reaction cyclo[C(C(C)(CH2))CH(O)CC(C)CHCH]* → CH2C(C)CCHCHC(C)CCHO* on Ru(0001) | optB88-vdW//rev-vdW-DF2 (remark: the same calculation in rev-vdW-DF2 missed its lab check) | barrier height from the adsorbed reactant to the transition state: 0.58 eV
surface reaction RhO(ads) → Rh(ads) + O(ads) on Rh(111) | RPBE//rev-vdW-DF2 | barrier height from the adsorbed reactant to the transition state: 0.13 eV
the reaction CpH* → (Cp)* + H* on Mo(111) | RPBE//rev-vdW-DF2 | barrier height from the adsorbed reactant to the transition state: 0.53 eV | energy of the activated complex relative to the reactant in the gas phase: -0.47 eV